First-principles data

Crystal	Case	Theory	Remark	Result
Mo(110), with half a layer of O in threefold hollows (2×1)	surface Mo atom (bonded to O and 10 Mo, and to S of the adsorbate; 1.1 Å below the adsorbate-free surface's top heavy atom) beside intact adsorbed PhSH, coverage 0.89 per nm²	r2SCAN+rVV10	-	d_Mo-O 2.10 angstrom; min. Mo-Mo bond distance 2.60 angstrom; length of the longest molybdenum–molybdenum bond 3.24 angstrom; surface–adsorbate Mo–S bond length 2.63 angstrom
AlN(0001) slab with a mixed top termination of 75% Al–NH2 and 25% Al–NH3	Mo atom (bonded to 2 O and 2 Cl, and to N of the surface) of intact adsorbed MoO2Cl2, areal coverage of 1.00 per square nanometer	r2SCAN+rVV10	the slab has an unscreened polarization field	d_Mo-O 1.69 angstrom; shortest Mo–Cl bond length 2.29 angstrom; maximum bond distance r_max(Mo–Cl) 2.35 angstrom; r(Mo_ads–N_surf) 2.39 angstrom; vertical distance above the highest heavy atom of the adsorbate-free surface 2.5 angstrom
amorphous SiO2 with 4.1 F atoms/nm²	Mo atom (in Cl3MoO; bonded to O and 3 Cl, and to O of the surface) of reacted MoOCl4 (split into Cl3MoO (on O) and Cl (on Si)), areal coverage of 0.69 per square nanometer	r2SCAN+rVV10	one small patch, and a learned potential made the glass; the surface is metastable, as it has a lower form; other products may be lower	d_Mo-O 1.65 angstrom; shortest Mo–Cl bond length 2.28 angstrom; maximum bond distance r_max(Mo–Cl) 2.31 angstrom; r(Mo_ads–O_surf) 1.88 angstrom; vertical distance above the highest heavy atom of the adsorbate-free surface 1.1 angstrom
bare NiSi(010), in the setting Pnma, whose b is the shortest axis	Mo atom (in Cl3MoO; bonded to O and 3 Cl, and to Si of the surface) of reacted MoOCl4 (split into Cl3MoO (on Ni and Si) and Cl (on Si)), coverage 0.89 per nm²	r2SCAN+rVV10	the thin slab distorts; the surface is metastable, as it has a lower form; other products may be lower	d_Mo-O 1.88 angstrom; shortest Mo–Cl bond length 2.25 angstrom; maximum bond distance r_max(Mo–Cl) 2.44 angstrom; r(Mo_ads–Si_surf) 2.43 angstrom; vertical distance above the highest heavy atom of the adsorbate-free surface 2.0 angstrom
pristine ruthenium (0001) substrate	Mo atom (in Cl3MoO; bonded to O and 3 Cl, and to 2 Ru of the surface) of the adsorbed product of the step MoOCl4 → MoOCl3* + Cl*, areal coverage of 0.99 per square nanometer	r2SCAN+rVV10	the product may have lower forms	d_Mo-O 1.78 angstrom; shortest Mo–Cl bond length 2.37 angstrom; maximum bond distance r_max(Mo–Cl) 2.70 angstrom; shortest Mo–Ru bond length to the surface 2.38 angstrom; longest Mo–Ru bond length to the surface 2.78 angstrom; vertical distance above the highest heavy atom of the adsorbate-free surface 2.0 angstrom
clean (0001) face of Al2O3 in the alpha phase	Mo atom (bonded to O and 4 Cl, and to O of the surface) of intact adsorbed MoOCl4, areal coverage of 0.73 per square nanometer	r2SCAN+rVV10	partly dissociated, with a bond stretched by over 18%; a bond of the surface opens	d_Mo-O 1.72 angstrom; shortest Mo–Cl bond length 2.26 angstrom; maximum bond distance r_max(Mo–Cl) 2.85 angstrom; r(Mo_ads–O_surf) 1.79 angstrom; vertical distance above the highest heavy atom of the adsorbate-free surface 2.5 angstrom